YZn2Ga, (10-10) film, about 7 Å thick (on the ordered crystal's own axes), with Gd for the outermost Y | HSE06 | calculated band gap: 0.00 eV
Mo$_{5}$Ta$_{3}$ (P4/mmm), neutral Ta$_{\mathrm{Mo}}$ center (next to 8 Mo), 32-atom host supercell, Ta-rich regime | r2SCAN+SOC | defect formation energy: -0.49 eV
NiIr$_{4}$W$_{5}$ (110) surface (P4/mmm), 7.7 Å thick film | SevenNet-l3i5 (machine-learned potential) | surface energy: 2.49 J/m2
SrBi2HfS5O (P1) | MACE-MPA-0 (machine-learned potential) | transverse speed of sound in a polycrystal: 1.576 km/s | elastic Debye temperature: 178.7 K